Simulation summary

Crystal & Space group & Case & Theory & Calculated E$_{LUMO}$ − E$_{HOMO}$ [eV] \\
\hline
MgCo$_4$O$_8$ & R3m & neutral cobalt monovacancy (4-fold site), 26 atoms per supercell & LAK & 0.000 \\
BiSbSeTe$_2$ & Cm & - & revPBE+D3(BJ) & 0.127 \\